Calculated properties

film of orthorhombic CaTiO3(100) on cubic InAs(110) | r²SCAN+rVV10 with HSE06 band edges | valence offset (film less substrate): -3.20 eV | conduction offset (film less substrate): 0.438 eV
film of t-ZrO2(001) on cubic Y2Ti2O7(100) | r²SCAN+rVV10 with HSE06 band edges | valence offset (film less substrate): 0.636 eV | conduction offset (film less substrate): 1.83 eV
film of trigonal CaCd2As2(10-11) on trigonal SrMg2As2(10-11), coincidence cell 2 | r²SCAN+rVV10 with HSE06 band edges | valence offset (film less substrate): 0.656 eV | conduction offset (film less substrate): -0.297 eV
film of cubic PbTiO3(100) on trigonal La2O3(0001) | r²SCAN+rVV10 with HSE06 band edges | valence offset (film less substrate): 0.557 eV | conduction offset (film less substrate): -2.01 eV